{"formula": "CsRbNaAlH6", "sg": "F-43m", "case": "-0.5% biaxial strain in the (001) plane", "xc": "SCAN", "strain energy Es [meV/atom]": 0.218, "mean in-plane stress σ∥ (positive = tensile) [GPa]": -0.251}
{"formula": "MgGeSe2", "sg": "P6_3mc, hexagonal", "xc": "LDA", "mean atomic volume [Å^3/atom]": 24.6}
{"formula": "MgO", "sg": "Fm-3m, cubic", "case": "uniaxial strain ∥ [111]: +2.25%, transverse dimensions constant", "xc": "optPBE-vdW", "strain energy Es [meV/atom]": 4.936, "uniaxial stress (+ tensile, − compressive) [GPa]": 7.664}
{"formula": "NbVAu2", "sg": "P4/mmm", "case": "+1.5% biaxial strain in the (110) plane", "xc": "r2SCAN", "lowest zone-centre optic mode frequency (negative when imaginary) [cm⁻¹]": 71.68}